compound, symmetry, case, functional, remark, result
RbZnAs, P6_3/mmc, -, GAM, -, V/N 31 A^3/atom
Hf2ZrGa3Al6, Fmmm, -, rMS-RPBEl, -, density of electronic states g(E) within roughly 0.4 eV on either side of the Fermi level 0.313 states/eV per atom
Ga4Te3Se3, P1, at 8 GPa, GGA-PBEsol, doubtful, ε(0) 17
TiNb5, Cmmm, at 5 GPa, HSE03, -, V/N 17 A^3/atom